| Compound | Symmetry | System | Functional | Remark | Surface formation energy [J m-2] |
|---|---|---|---|---|---|
| Mo$_{6}$AgS$_{8}$(10$\bar{1}$1) surface | R$\bar{3}$ | - | r2SCAN | - | 0.5 |
| RhSbO4 | I41md | (310) surface | r²SCAN+rVV10 | may be polar | 1.9 |
| Ba4Pd11Cd2 | C2/m | (001) surface | r2SCAN | - | 0.3 |
| CsCl-type ThTe(1 1 0) surface | - | - | PBE | - | 0.8 |
| MgF$_{2}$(10$\bar{1}$2) surface | P$\bar{3}$1m | - | r2SCAN | - | 0.8 |
| Al$_{3}$CoO$_{6}$(11$\bar{2}$3) surface | R$\bar{3}$ | nonmagnetic calculation | r2SCAN | - | 2.3 |
| OsCe$_{2}$(1 0 1) surface | I4/mmm | - | PBE | perhaps lowered by a distortion | 1.0 |
| WTc2Ga | Fm-3m | (331) surface | r²SCAN+rVV10 | - | 3.2 |
| Hf$_{3}$Al$_{4}$S$_{12}$(1 1 0) surface | C2/m | - | r²SCAN+rVV10 | - | 0.8 |
| Be$_{4}$P$_{6}$N$_{12}$Se(1 0 0) surface | I$\bar{4}$3m | alternative slab cut | r2SCAN | may be polar | 2.8 |
| AuPt$_{4}$Cs$_{2}$P$_{2}$(0 1 0) surface | Cmmm | alternative slab cut | r²SCAN+rVV10 | - | 0.9 |
| CsCu2S2 | I4/mmm | (103) surface | PBE | - | 0.2 |
| AgYGe(11$\bar{2}$1) surface | P$\bar{6}$2m | - | PBE | - | 1.1 |
| antifluorite Li2S | Fm-3m | (331) surface | r²SCAN+rVV10 | - | 0.6 |
| Ni$_{2}$LaSi$_{2}$(1 0 0) surface | I4/mmm | nonmagnetic calculation | r²SCAN+rVV10 | - | 1.7 |
| C15 Laves phase Pd$_{2}$Ba(3 3 1) surface | - | - | PBE | - | 0.8 |